Calculated properties

the gas-phase ion-pair formation e⁻ + MgF2 → MgF⁺ + F⁻ + e⁻ / PBE0-D3(BJ)//ωB97X-D3(BJ) (remark: not checked against measurements) / thermochemical reaction threshold ΔE(0 K) 10.48 eV
gas-phase dissociative ionization e⁻ + GeCl3(OPh) → GeCl2(OPh)⁺ + Cl + 2 e⁻ / PBE0-D3(BJ)//ωB97X-D3(BJ) (remark: not checked against measurements) / thermochemical reaction threshold ΔE(0 K) 11.78 eV